Task: estimate the rev-vdW-DF2 result for an ordered monolayer of the alkyne C6H10 (R-C≡CH → RCC* + ½ H2, R = butyl) on clean Cu(100) (3.94 × 10¹⁴ molecules/cm², 1 per cell) (remark: this kind of calculation missed its lab check; such tilts were far too large).
Answer: chain tilt angle from the surface normal 57 °

Task: estimate the binary-encounter-Bethe (BEB) theory on Hartree-Fock orbitals with an ωB97M-V threshold result for gaseous MnF2 (name: manganese difluoride) (remark: not checked against measurements; Hartree-Fock's electronic state may differ from DFT's).
Answer: maximum total electron ionization cross section σ<sub>max</sub> 5.00 Å² and electron impact energy at maximum σ<sub>ion</sub> 122 eV

Task: estimate the ωB97M-V//ωB97X-D3(BJ) result for the gas-phase dissociative electron attachment e⁻ + RhCp(OH2) → Rh(OH2)⁻ (as loosely held pieces) + Cp (remark: not checked against measurements).
Answer: 0 K thermochemical threshold energy 2.44 eV

Task: estimate the PBEsol + Boltzmann transport with a constant mean free path result for NaAuGe (Imm2) (relaxed using the r2SCAN functional, a the shortest axis and c the longest) (remark: the same calculation in r2SCAN missed its lab check; so anisotropic that a polycrystal's value can lie far from the mean).
Answer: low-field ordinary Hall constant at 295 K for a field applied along the a direction (positive if hole-like) 1.59 ×10⁻¹⁰ m³/C, ordinary low-field Hall coefficient R<sub>H</sub> for B ∥ b at 295 K (negative for electrons) 2.00 ×10⁻¹⁰ m³/C, initial slope dρ_H/dB of the ordinary Hall resistivity at 295 K for B ∥ c (negative if electron-like) 4.48 ×10⁻¹⁰ m³/C and direction-averaged ordinary low-field Hall coefficient R<sub>H</sub> at 295 K (negative for electrons) 2.69 ×10⁻¹⁰ m³/C

Task: estimate the rev-vdW-DF2 result for dissociation of adsorbed SiCl<sub>3</sub>F into SiCl<sub>3</sub>* and F* on Si-terminated Mo<sub>5</sub>Si<sub>3</sub>(110) (remark: not checked against measurements).
Answer: reaction energy at infinite separation of the adsorbed species -0.69 eV

Task: estimate the PBEsol result for an unsupported (111) film with a thickness of 3.02 nm, made of cobalt aluminide (Pm-3m) (37 atomic planes, both outermost planes Al, [10-1] transport at 300 K) (remark: not checked against measurements).
Answer: conductance per unit width in the ballistic limit (Fermi energy shifted by -0.2 eV) 15.8 G₀/nm, conductance per unit width in the ballistic limit (Fermi energy shifted by -0.1 eV) 16.6 G₀/nm, conductance per unit width in the ballistic limit (Fermi energy shifted by +0.1 eV) 16.2 G₀/nm and conductance per unit width in the ballistic limit (Fermi energy shifted by +0.2 eV) 19.7 G₀/nm

Task: estimate the RPBE on rescaled rev-vdW-DF2 geometries result for inward diffusion of H at the Rh(111) surface (1.8 H atoms/nm², from its most stable site up to 2.15 Å deep to that 2.15 to 4.3 Å deep).
Answer: overall energy barrier without zero-point correction 0.55 eV

Task: estimate the HSE06 result for a Zr-for-Ga substitution in ordered Ga<sub>0.125</sub>Al<sub>0.875</sub>N (Cm) (ordered compound, μ<sub>i</sub> set to the pure elements) (remark: a lower state may be missing; a hybrid suits this metal reservoir poorly; not checked against measurements).
Answer: ΔH<sub>f</sub> (E<sub>F</sub> = E<sub>VBM</sub> + E<sub>g</sub>/2) -1.07 eV, most stable charge state with the Fermi level at midgap 1 e, defect formation energy of the +1 charge state for E<sub>F</sub> at the valence band edge -3.68 eV, defect formation energy of the 0 charge state for E<sub>F</sub> at the valence band edge 0.87 eV and defect formation energy of the -1 charge state for E<sub>F</sub> at the valence band edge 6.05 eV

Task: estimate the harmonic transition-state theory on r2SCAN+rVV10//rev-vdW-DF2 result for the reaction CH2CHCH* + O* → CHCHCH* + OH* on Co(0001) (remark: the same calculation in rev-vdW-DF2 missed its lab check on barriers).
Answer: log10 k<sub>fwd</sub> (s⁻¹ per site, unit coverages) at 200 °C 2.4, log10 k<sub>fwd</sub> (s⁻¹ per site, unit coverages) at 300 °C 4.3, log10 k<sub>fwd</sub> (s⁻¹ per site, unit coverages) at 400 °C 5.6 and log₁₀(k_−1/s⁻¹), reverse step, per site with θ = 1 for each reacting adsorbate, T = 300 °C 5.3

Task: estimate the r2SCAN result for a complex of a C-for-O substitution and Na in an interstitial position in alpha-quartz silica (P3<sub>2</sub>21) (charge state -1) (remark: such values missed their lab check).
Answer: initial-state Si 2p BE shift vs. pristine bulk (one atom, 3.3 Å from defect center) -1.74 eV, initial-state O 1s BE shift vs. pristine bulk (one atom, 3.4 Å from defect center) -1.13 eV, initial-state Si 2p BE shift vs. pristine bulk (one atom, 3.7 Å from defect center) -1.77 eV, initial-state O 1s BE shift vs. pristine bulk (one atom, 3.9 Å from defect center) -1.16 eV, initial-state Si 2p BE shift vs. pristine bulk (one atom, 4.0 Å from defect center) -2.19 eV and initial-state O 1s BE shift vs. pristine bulk (one atom, 4.1 Å from defect center) -0.94 eV

Q: What does ωB97M-V//ωB97X-D3(BJ) give for the gas-phase dissociative ionization e⁻ + Pt(MeCp)Me3 → Pt(MeCp)Me2⁺ + CH3 + 2 e⁻ (remark: not checked against measurements)?
A: The 0 K thermochemical threshold energy is 8.95 eV.

Q: What does ωB97M-V//ωB97X-D3(BJ) give for the gas-phase dissociation HCl⁻ (in loosely held pieces) → Cl + H⁻ (remark: not checked against measurements; the ion is at best metastable)?
A: The 0 K dissociation energy is 3.01 eV.

Task: estimate the PBE0-D3(BJ)//ωB97X-D3(BJ) result for gaseous Mg(SiH3)Cl (name: chloro(silyl)magnesium) (remark: not checked against measurements).
Answer: ionisation energy (vertical) 9.56 eV, first adiabatic ionization energy 8.88 eV, E(neutral) − E(anion) with both at the neutral equilibrium geometry 0.22 eV, EA (adiabatic) 0.94 eV and vertical photodetachment energy of the anion 1.56 eV

Task: estimate the transition-state theory on HSE06-D3(BJ)//r2SCAN+rVV10 result for the reaction [C4H10O3P]* + Mo(cht)(CO)3 → [C4H10O3P]Mo(cht)(CO)2* + CO (Mo(cht)(CO)3 = tricarbonyl(cycloheptatriene)molybdenum) at a full inhibitor layer of butylphosphonic acid (bound by BuPO3H2 + OH* → PC4H10O3* + H2O; 5.4 per nm²), less one molecule per cell, on a-Al<sub>2</sub>O<sub>3</sub> slab with 7.2 surface OH per nm² (supercell area 1.11 nm², p<sub>gas</sub> = 10 Pa) (remark: not checked against measurements; an unconfirmed saddle; one patch of a glass that a learned potential made; the reference layer relaxed to a lower form; the separated products may be too high; the slab has a lower form; with estimated vibrations).
Answer: log10(r<sub>net</sub> / s⁻¹) per site at 150 °C, competing reactions neglected -20.7, log10(r<sub>net</sub> / s⁻¹) per site at 250 °C, competing reactions neglected -17.1 and log10(r<sub>net</sub> / s⁻¹) per site at 350 °C, competing reactions neglected -14.6

Task: estimate the one-shot HSE06 on r2SCAN+rVV10 orbitals and geometries result for an M-phase (P21/c) ZrO<sub>2</sub> (010) film with 7 layers of metal ions and vacuum on both sides (uncovered surfaces) (remark: not checked against measurements).
Answer: surface energy σ (mean of both faces) 1.33 J/m² and relative energy ΔE referenced to monoclinic P21/c bulk 317.5 meV per cation

Task: estimate the PBE0-D3(BJ)/SMD//B3LYP-D4 with no outer waters result for the aqueous conversion of [Cu(OH)3(H2O)] (square planar, singlet) to [CuO(OH)(H2O)3] (square pyramidal, triplet) (balanced by liquid water) (remark: not checked against measurements).
Answer: ΔG° at 25 °C 39.7 kJ/mol